Simulation summary

1. Fe13Ge2 (No. 2): r²SCAN mean Bader charge (Fe) 0.06 e, mean Bader charge (Ge) -0.41 e
2. CsGaBr3 (No. 14): r2SCAN+rVV10 mean Bader charge (Cs) 0.86 e, mean Bader charge (Ga) 0.96 e, mean Bader charge (Br) -0.61 e